DFT results

PET-OMat-S+D3(BJ) (machine-learned potential) gives tetragonal K5HBr4 (space group I4/mmm, #139) a bulk elastic modulus of 14 GPa.
r2SCAN0 predicts that a neutral Se-on-S antisite in Pb7S6Se (space group R-3) (28-atom cell) has a computed largest energy gap near the Fermi level of 1.905 eV and a computed gap between the highest occupied and lowest unoccupied levels of 1.905 eV.